DFT results

| compound | space group | functional | atomic volume [Å^3/atom] |
|---|---|---|---|
| Pt5Hg3 | #123 | r2SCAN | 17 |